DFT results

1. ordered Mg<sub>0.5</sub>Cd<sub>0.5</sub>O [R-3m], (0001) biaxial strain, ε = +2%: mBEEF volume 12 Å³ per atom
2. ScTiFeRe3 [R3m]: DFT-r2SCAN volume 16 Å³ per atom